Computed values

1T-PtSSe / DFT (LDA) / average Fermi velocity 4.170 10⁵ m/s
CuSnO2 in P4mm / rev-vdW-DF2 / average Fermi velocity 3.666 10⁵ m/s
ZrN in P63/mmc / DFT (PBE) (remark: doubtful) / average Fermi velocity 4.674 10⁵ m/s
hcp magnesium metal / DFT (PBEsol) (remark: doubtful) / average Fermi velocity 9.198 10⁵ m/s
indium bismuthide in P4/nmm, #129 / DFT (PBE) / average Fermi velocity 6.463 10⁵ m/s
Ru3Ag in P4/mmm, #123 / PW91 (remark: doubtful) / average Fermi velocity 3.723 10⁵ m/s
palladium in Fm-3m, #225 / DFT (r2SCAN) / average Fermi velocity 2.977 10⁵ m/s
Ni2ZnCu in Fm-3m / DFT (LDA) / average Fermi velocity 6.289 10⁵ m/s
delafossite PdCoO2 / AM05 / average Fermi velocity 5.070 10⁵ m/s
hcp Ni in P63/mmc / DFT (LDA) (remark: doubtful) / average Fermi velocity 1.963 10⁵ m/s
CoCu2Ti in P4mm, #99 / DFT (r2SCAN) / average Fermi velocity 3.037 10⁵ m/s
TiNbRu2 in Fm-3m / DFT (PBE) / average Fermi velocity 3.255 10⁵ m/s
WC-type VN in P-6m2 / DFT (PBE) / average Fermi velocity 2.400 10⁵ m/s
Ga2NAs in R3m / DFT (PBEsol) (remark: doubtful) / average Fermi velocity 4.491 10⁵ m/s
elemental silver in Fm-3m, #225 / DFT (LDA) / average Fermi velocity 14.15 10⁵ m/s
cobalt(II) selenide in P4/nmm, #129 / PBE+D3(BJ) / average Fermi velocity 2.293 10⁵ m/s
TlGaTeS in R3m, #160 / DFT (LDA) (remark: doubtful) / average Fermi velocity 3.833 10⁵ m/s
B2 MgRh / rVV10 / average Fermi velocity 5.924 10⁵ m/s
B2 CoFe / PW91 (remark: doubtful) / average Fermi velocity 3.439 10⁵ m/s
LuGa3 in Pm-3m, #221 / DFT (LDA) / average Fermi velocity 7.956 10⁵ m/s
D03 triiron silicide / DFT (PBE) / average Fermi velocity 2.846 10⁵ m/s / largest on-site spin moment 2.586 μ_B [experiment: ordered moment = 2.2 μB (DO3, for Fe, B site)]
AuCu3-type YIn3 in Pm-3m, #221 / DFT (r2SCAN) (remark: doubtful) / average Fermi velocity 6.911 10⁵ m/s
Nb2CN in P3m1, #156 / vdW-DF-C09 (remark: doubtful) / average Fermi velocity 3.253 10⁵ m/s
BaZrPI in R3m, #160 / DFT (PBEsol) / average Fermi velocity 2.155 10⁵ m/s